DFT results

compound	symmetry	system	method	remark	result
Ba3Bi4O12	Im-3	neutral O interstitial, 38-atom cell	HSE06	-	DOS within ~0.4 eV of EF 0.057 states/eV per atom
Bi4STe4Se	Cm	-	r2SCAN+D3(BJ)	-	E_f -0.32 eV per atom
CaAg2Ga	R-3m	(10-10)-oriented surface, 3.9 Å film	PBEsol	-	workfunction 3.33 eV
VRuGa	I4mm	(110)-oriented surface, 10.6 Å film	r2SCAN	-	surface energy γ 1.80 J/m^2
MnFeAl4	P4/mmm	-	PBEsol	-	DOS within ~0.2 eV of EF 0.381 states/eV per atom; near-EF spin polarization -73.46 %; isotropic shear modulus μ (Hill approximation) 103.0 GPa; polycrystalline Young's modulus (Hill) 252.3 GPa; elastic tensor component C11 243.3 GPa; elastic tensor component C12 121.2 GPa
MgZn5S5Se	R3m	neutral S vacancy (site 4 of 5), 36-atom cell, from the pure elements	SCAN+rVV10	doubtful: it includes the strain energy of another functional's geometry	formation enthalpy 4.57 eV
Nb14WZn	P4/mmm	neutral vacant niobium site (Va_Nb) (site 1 of 5), 32-atom cell	HSE06	-	DOS within ~0.4 eV of EF 0.902 states/eV per atom
CsPH	P1	neutral H vacancy (3-fold site), 36-atom cell	HSE06	-	average outward displacement of the defect's nearest neighbors 0.028 Å; largest atomic shift in the host crystal 0.140 Å
TiNi2Sn	Fm-3m	-	r2SCAN	-	DOS within ~0.4 eV of EF 0.614 states/eV per atom
Ta5Ru	Cmmm	(010)-oriented surface, 13.7 Å film	r2SCAN	-	surface energy γ 2.83 J/m^2
ScFeAl	Amm2	neutral vacant iron site (Va_Fe) (site 2 of 3), 36-atom cell, from the pure elements	PBEsol	-	formation enthalpy 1.31 eV
In3Al2N3As2	Cm	neutral vacant indium site (Va_In) (site 2 of 3), 30-atom cell, from the pure elements	r2SCAN+SOC	doubtful: it includes the strain energy of another functional's geometry	formation enthalpy 4.09 eV